DFT results

Compound & Space group & Theory & C$_{11}$ [GPa] & C$_{12}$ [GPa] & C$_{13}$ [GPa] & C$_{22}$ [GPa] & C$_{23}$ [GPa] & C$_{33}$ [GPa] \\
\hline
Ag$_2$Al$_5$ & C2/m & r2SCAN & 147 & 66.9 & 70.8 & 166 & 72.2 & 154 \\